Computed values

r²SCAN run on FeSi3Ti4 (No. 140), no spin finished: D_calc = 4.85 g/cc, atomization energy per atom = 5.36 eV atom⁻¹, DOS at the Fermi level = 0.414 per eV per atom
r²SCAN run on Rh4Si7Y4 (No. 63) finished: net magnetic moment μ = 0.00 μB/atom
DD-r²SCANH with spin-orbit coupling run on Cu2RaSe4Th (No. 12) finished: minimum direct energy gap less the fundamental gap with the dielectric-dependent hybrid DD-r²SCANH = 0.24 eV
r²SCAN run on Se5UY (No. 59) finished: D_calc = 7.43 g/cc, energy relative to the most stable decomposition products = 73 meV atom⁻¹, atomization energy per atom = 4.60 eV atom⁻¹, DOS at the Fermi level = 0.23 per eV per atom
r²SCAN+rVV10 run on AgAs4GaSi2 (No. 82) finished: D_calc = 5.02 g/cc, atomization energy per atom = 3.63 eV atom⁻¹
r²SCAN+U run on FeOF (P21/c) finished: ΔHf = -2.11 eV atom⁻¹
GGA-PBE run on CoLaSn (No. 62), no spin finished: shear modulus G = 35 GPa, Young's modulus (Y) = 91 GPa
HSE run on CsSe (Immm) finished: computed minimum direct band gap = 2.48 eV